bixbyite In2O3, (Mo_In–O_i) defect complex, charge 0, C1 symmetry, local vibrational mode: the 2nd highest of 6 by DFT-r2SCAN (remark: its lab check passed, but had no case like this) -> isotope shift of the harmonic wavenumber (¹⁸O in place of ¹⁶O at the defect's O) -6.4 cm-1, isotope shift of the harmonic wavenumber (¹⁸O in place of ¹⁶O at an O 2.39 Å from the defect's O) -14.7 cm-1
o-HfO2 in Pca2_1, no. 29, (O_i–O_i) defect complex, charge 0, at a 3-fold site of O, C1 symmetry, local vibrational mode: the highest of 2, mainly a stretch of O-O by DFT-r2SCAN (remark: its lab check passed, but had no case like this) -> isotope shift of the harmonic wavenumber (¹⁸O in place of ¹⁶O at both of the defect's O) -21.1 cm-1, isotope shift of the harmonic wavenumber (¹⁸O in place of ¹⁶O at an O 1.46 Å from the defect's O) -29.8 cm-1
tetragonal rutile SnO2, (N_O–Nb_Sn) defect complex, charge 0, Cs symmetry, local vibrational mode: the only one, mainly a stretch of Nb-N by DFT-r2SCAN (remark: its lab check passed, but had no case like this) -> isotope shift of the harmonic wavenumber (¹⁵N in place of ¹⁴N at the defect's N) -23.2 cm-1
zinc-blende GaAs in F-43m, Si on Ga's site next to Zn on Ga's site, charge 0, Cs symmetry, local vibrational mode: the highest of 3 by DFT-r2SCAN -> isotope shift of the harmonic wavenumber (³⁰Si in place of ²⁸Si at the defect's Si) -10.6 cm-1
wurtzite GaN, (S_N–V_Ga) defect complex, charge -2, Cs symmetry, local vibrational mode: the 4th highest of 4, in a phonon gap by DFT-r2SCAN (remark: its lab check passed, but had no case like this) -> isotope shift of the harmonic wavenumber (³⁴S in place of ³²S at the defect's S) -4.5 cm-1
BN in F-43m, vacancy of N next to interstitial H, charge 0, C3v symmetry, local vibrational mode: the only one, mainly a stretch of B-H by DFT-r2SCAN -> isotope shift of the harmonic wavenumber (D in place of the defect's H) -863.6 cm-1, harmonic H/D wavenumber ratio (D in place of the defect's H) 1.364, isotope shift of the harmonic wavenumber (¹⁰B in place of ¹¹B at a B 1.10 Å from the defect's H) 11.0 cm-1
rock salt MgO, B_Mg center, charge +1, C3v symmetry, local vibrational mode: the 2nd highest of 3, mostly of atoms other than the defect's B by DFT-r2SCAN (remark: its lab check passed, but had no case like this) -> isotope shift of the harmonic wavenumber (¹⁰B in place of ¹¹B at the defect's B) 2.2 cm-1
2H-MoS2, (Cl_S–H_i) defect complex, 2H polytype, at the measured lattice, charge -1, Cs symmetry, local vibrational mode: the 4th highest of 4, mostly of atoms other than the defect's H, in a phonon gap by DFT-r2SCAN (remark: its lab check passed, but had no case like this) -> isotope shift of the harmonic wavenumber (³⁷Cl in place of ³⁵Cl at a Cl 2.08 Å from the defect's H) -4.3 cm-1
cubic Y2O3 in Ia-3, Zr on Y's site next to interstitial O, charge -2, C1 symmetry, local vibrational mode: the highest of 2, mainly a stretch of Zr-O by DFT-r2SCAN (remark: its lab check passed, but had no case like this) -> isotope shift of the harmonic wavenumber (¹⁸O in place of ¹⁶O at the defect's O) -11.7 cm-1
3C-SiC, (C_Si–O_C) defect complex, 3C polytype, charge +1, C3v symmetry, local vibrational mode: the highest of 2, mostly of atoms other than the defect's C and O, in a phonon gap by DFT-r2SCAN (remark: its lab check passed, but had no case like this) -> isotope shift of the harmonic wavenumber (¹³C in place of ¹²C at the defect's C) -1.3 cm-1
sphalerite ZnSe, (N_Se–V_Zn) defect complex, charge -2, C3v symmetry, local vibrational mode: the 2nd highest of 2 by DFT-r2SCAN -> isotope shift of the harmonic wavenumber (¹⁵N in place of ¹⁴N at the defect's N) -8.8 cm-1